First-principles data

Nb (niobium) (Im3̄m), Cd_Nb by PBEsol on r2SCAN geometries (remark: not checked against measurements) => solution energy (against bulk Cd) 0.33 eV
Mo3Al (Pm-3n), Na on Al's site by RPBE on r2SCAN geometries (remark: not checked against measurements) => solution energy (against bulk Na and bulk Al) 4.59 eV
V2AlC (P63/mmc), Mn on Al's site by r²SCAN (remark: not checked against measurements) => solution energy (against bulk Mn and bulk Al) 0.79 eV
Al₃Sc (scandium trialuminide) (Pm3̄m), Sb_Sc by optB86b-vdW on r2SCAN geometries (remark: not checked against measurements) => solution energy (against bulk Sb and bulk Sc) 4.14 eV
TaN (tantalum nitride) (P6̄m2), Au_Ta, rich limits set by the pure elements or spontaneous vacancies, ignoring other compounds by optB86b-vdW on r2SCAN geometries (remark: not checked against measurements) => solution energy (Ta-rich, Au from bulk Au) 5.59 eV, solution energy (N-rich, Au from bulk Au) 2.92 eV
Pd₂Si (palladium silicide) (P6̄2m), Ca_Pd, the lowest of the inequivalent sites by RPBE on r2SCAN geometries (remark: not checked against measurements) => solution energy (against bulk Ca and bulk Pd) 0.08 eV
ZrC (zirconium carbide) (Fm3̄m), Mnᵢ by RPBE on r2SCAN geometries (remark: not checked against measurements) => solution energy (against bulk Mn) 5.57 eV
titanium interstitial in amorphous AlN, charge +2, Fermi level at mid-gap, mean over cells' lowest sites by DD-PBE0 on r2SCAN geometries (remark: not checked against measurements; a learned potential made the glass) => solution energy (against a free Ti atom) -4.40 eV
cobalt interstitial in amorphous Hf₂Si₂O₅N₂, charge -1, Fermi level at mid-gap, mean over cells' lowest sites by r2SCAN+rVV10 on r2SCAN geometries (remark: not checked against measurements; a learned potential made the glass) => solution energy (against bulk Co) 2.59 eV, solution energy (against a free Co atom) -2.31 eV
NbSi₂ (niobium disilicide) (P6₂22), Rh_Nb, rich limits set by the pure elements or spontaneous vacancies, ignoring other compounds by r²SCAN (remark: not checked against measurements) => solution energy (Nb-rich, Rh from bulk Rh) 1.09 eV, solution energy (Si-rich, Rh from bulk Rh) -0.52 eV
IrSi (iridium monosilicide) (Pnma), S trapped at a vacancy of Si, S next to 6 Ir and 2 Si, including the vacancy's formation, S taken from H2S with release of H2, removed Si referred to the pure element by PBEsol on rescaled r2SCAN geometries (remark: not checked against measurements) => solution energy (without zero-point energy) 2.08 eV, solution energy (with zero-point energy from r2SCAN) 2.00 eV
Hf (hafnium) (P6₃/mmc), Au_Hf by optB86b-vdW on r2SCAN geometries (remark: not checked against measurements) => solution energy (against bulk Au) -0.62 eV
Ti5Si3 (P63/mcm), Ga on Si's site, rich limits set by the pure elements or spontaneous vacancies, ignoring other compounds by r²SCAN (remark: not checked against measurements) => solution energy (Ti-rich, Ga from bulk Ga) -1.35 eV, solution energy (Si-rich, Ga from bulk Ga) 0.82 eV
an extra Ta atom in amorphous SiO2, charge 0, mean over cells' lowest sites by r2SCAN+rVV10 on r2SCAN geometries (remark: not checked against measurements; a learned potential made the glass) => solution energy (against bulk Ta) 3.52 eV, solution energy (against a free Ta atom) -4.79 eV
WSi₂ (tungsten disilicide) (I4/mmm), Ge_W, rich limits set by the pure elements or spontaneous vacancies, ignoring other compounds by PBEsol on r2SCAN geometries (remark: not checked against measurements; may not be converged with the cell's size) => solution energy (W-rich, Ge from bulk Ge) 5.24 eV, solution energy (Si-rich, Ge from bulk Ge) 3.90 eV
iridium interstitial in amorphous LaAlO₃, charge +1, Fermi level at mid-gap, mean over cells' lowest sites by DD-PBE0 on r2SCAN geometries (remark: not checked against measurements; a learned potential made the glass) => solution energy (against a free Ir atom) -3.87 eV